Calculated properties

[HSE06] Ge2 Nb1 O6 Sc1 (space group Amm2, orthorhombic), under biaxial strain of -1% in the (001) plane: calculated VBM–CBM gap = 4.01 eV
[PBEsol] Al1 Bi1 O6 Sr2 (space group P4/mmm, tetragonal): E_form = -2.28 eV atom⁻¹
[PBEsol] Ir3 V1 (space group Pm-3m, cubic): electronic DOS in a window of about ±0.2 eV centered on the Fermi energy = 0.562 states/eV per atom, Fermi velocity averaged over the Fermi surface = 4.691 10⁵ m/s, Hill-averaged shear modulus GH = 235.8 GPa, E_Hill = 579.2 GPa, elastic constant C11 = 585.9 GPa, elastic constant C12 = 239.8 GPa
[PET-OMat-S (machine-learned potential)] Al1 In1 N2 (space group P3m1, trigonal) (remark: without LO-TO splitting): highest Γ-point phonon frequency = 694 cm^-1